We ran r²SCAN ΔSCF on r²SCAN+rVV10 geometries on a surface Mo atom (bonded to 10 Mo, and to Cl of the adsorbate; level with the adsorbate-free surface's top heavy atom; one of 6 alike) beside intact adsorbed WCl5 on clean Mo(110) (coverage 0.89 per nm²) (remark: its lab check passed, but had no case like this; at best metastable, as a reacted form is lower) and found that its Mo 3d5/2 BE (vs. EF, one-point calibration to experiment) is 227.71 eV, its Mo 3d5/2 CLS relative to the substrate component is -0.18 eV, its initial-state term of ΔEB(Mo 3d5/2) relative to the substrate line is -0.02 eV and its screening component of the substrate-referenced molybdenum 3d5/2 binding-energy shift is -0.16 eV.